Calculated properties

aluminum antimonide (AlSb) (space group P-42_1m), (102) surface | r2SCAN+rVV10 | ionization energy: 5.1 eV; vs lab value: AlSb (phase not stated): ionisation energy 5.22 eV (photothreshold)
LuBi3O6(101) slab (space group P2_1/c) | r²SCAN | ionization energy: 4.7 eV
ZnGe5As2(001) slab (space group P-4m2) | r²SCAN | ionization energy: 4.4 eV
TlNdSe2(0001) slab (space group R-3m) | r2SCAN+rVV10 (remark: 4f levels left out) | ionization energy: 4.3 eV
(As2)(S6)2(As4O6)2(0001) slab (space group R-3m) | r2SCAN+rVV10 | ionization energy: 6.1 eV
RbAgCdTe2(001) slab (space group Pnma) | r2SCAN+rVV10 | ionization energy: 3.7 eV
gallium(III) nitride (GaN) (space group R3m), (11-20) surface | r²SCAN | ionization energy: 6.0 eV; vs lab value: GaN (P63mc): ionisation energy 7.5 eV (p-type; sum of electron affinity and band gap)
AgHg2InS4 (space group I-42m), (001) surface | r2SCAN+rVV10 | ionization energy: 5.7 eV
hafnium tungstate (HfW2O8) (space group C2/m), (001) surface | r²SCAN | ionization energy: 8.6 eV
CdZn2Se3(010) slab (space group Cmc2_1) | r2SCAN+rVV10 | ionization energy: 5.9 eV
scandium sesquisulfide (Sc2S3) (space group C2/m), (10-1) surface | r²SCAN | ionization energy: 6.2 eV
NiSnO3 (space group R-3), (0001) surface | r2SCAN+rVV10 | ionization energy: 5.6 eV